{"formula": "AcZn2PN4", "sg": "I-42m", "xc": "r2SCAN meta-GGA", "VB1–VB2 splitting [eV]": 1.00}
{"formula": "Mg3NiPd2", "sg": "P4/mmm", "xc": "r2SCAN meta-GGA", "CIELAB lightness L*": 81, "CIELAB red-green coordinate a*": 5, "yellowness (b*)": 7, "CIELAB chroma C*": 8}